Simulation summary

1. tetragonal TiVC₂ (P4/mmm): DFT-PBEsol density of states within about 0.2 eV of the Fermi level 0.411 states/eV per atom, mean Fermi velocity 4.461 10⁵ m/s, shear modulus (Hill average) 213.6 GPa, Young's modulus (Hill average) 516.7 GPa, elastic constant C11 567.7 GPa, elastic constant C12 191.4 GPa
2. Mo₂SeSTe₂, isolated sheet: WC (remark: doubtful: it includes the strain energy of another functional's geometry) energy of mixing from MoSeTe and MoSTe as such sheets -2.802 meV/atom
3. HfPtSe₂Te₂, neutral platinum vacancy in a sheet, 36-atom cell, from the pure elements: DFT-PBEsol formation energy 2.01 eV
4. monoclinic Cd₂Zn₃S₅ (Cm): DFT-PBEsol lattice constant a 6.754 Å, lattice constant b 3.900 Å, lattice constant c 16.31 Å
5. orthorhombic HfScSiGe (Pmn2₁): DFT (LDA) calculated band gap 0.00 eV
6. rhombohedral Ca₃As₂O₈ (R3̄m): DFT-r2SCAN (remark: doubtful) hole mass (harmonic mean over directions) 2.162 m_e
7. monoclinic In₂AlGa₅As₈ (Cm): SCAN hole mass (harmonic mean over directions) 0.071 m_e
8. SnGe2Te3 (Cm), (010) surface, 6.4 Å film: DFT-PBEsol mean distance to the nearest neighbour 2.722 Å, distance between the film's outermost nuclei 4.452 Å, shortest distance between two atoms 2.564 Å
9. TiN (P63/mmc): DFT (LDA) density of states within about 0.4 eV of the Fermi level 0.368 states/eV per atom
10. K2HgO2 (I4/mmm): DFT-PBEsol formation energy -1.12 eV/atom
11. orthorhombic TiPdSi₂ (Pmn2₁): PET-OMat-S (machine-learned potential) (remark: without LO-TO splitting) highest zone-center phonon frequency 373 cm-1
12. cubic Fe₉Co₇ (Pm3̄m), platinum-on-iron substitution (next to 8 Fe), 1 in 18: DFT-PBEsol density of states within about 0.4 eV of the Fermi level 0.760 states/eV per atom, spin polarisation near the Fermi level -54.00 %, net spin moment of the cell 70.67 μB, largest spin moment on one atom 2.710 μB
13. rhombohedral TaSTe (R3m): MACE-MPA-0 (machine-learned potential) (remark: doubtful: it includes the strain energy of another functional's geometry) formation energy -0.65 eV/atom
14. alpha-gold monoselenide, sulfur-on-selenium substitution (site 1 of 2), 1 in 12: DFT (LDA) density of states within about 0.4 eV of the Fermi level 0.174 states/eV per atom
15. orthorhombic titanium aluminide (Pmmm): DFT-PBEsol lattice constant a 3.037 Å, lattice constant b 3.770 Å, lattice constant c 8.533 Å
16. Ga2AlN3 (Imm2), neutral Ga vacancy, 30-atom cell: DFT-PBEsol mean outward shift of the defect site's first shell of neighbours 0.185 Å, largest shift of a host atom 0.188 Å